First-principles data

Pd12AgSn3 (space group P4/mmm), In_{Sn} center (site 1 of 2), on 1 of 6 sublattice sites by HSE06 hybrid DFT => substitutional energy 0.20 eV
Pd5AuAl6 (space group P2/m), In substituting for Pd (site 2 of 3), 1 in 20 by OFR2 (remark: doubtful: it includes the strain energy of another functional's geometry) => substitutional energy 2.71 eV
Sr4GaSi3 (space group Pmm2), Al substituting for Si (site 1 of 3), 1 in 12 by DFT (PBEsol) => substitutional energy 0.57 eV
Sc4RhPd2Ga (space group R-3m), Cu_{Pd} center, on 1 of 8 sublattice sites by r2SCAN meta-GGA => substitutional energy 1.16 eV
ZrSnS3Se (space group Imm2), Nb_{Sn} center, on 1 of 4 sublattice sites by HSE06 hybrid DFT => substitutional energy -2.23 eV
Y2Ni4ZnGe3 (space group C222), Cu substituting for Ni (site 2 of 3), 1 in 12 by PET-OMat-S (machine-learned potential) => substitutional energy 0.42 eV
TaMo2CrN2 (space group P4mm), S_{N} center (next to 4 Cr, 1 Mo and 1 Ta), on 1 of 8 sublattice sites by DFT (PBEsol) => substitutional energy 1.35 eV
Hf2NbCN2 (space group I4mm), Ta substituting for Hf (next to 4 C and 2 N), 1 in 10 by DFT (PBEsol) => substitutional energy 0.80 eV